freestanding ZrO2 membrane with (-101) faces and 7 cation layers, derived from the monoclinic P21/c polymorph, unpassivated
functional: r²SCAN+rVV10
remark: the same calculation in HSE06 missed its lab check; the k-mesh can miss a band edge
ionisation energy (from the bulk band edge, mean of both faces): 6.69 eV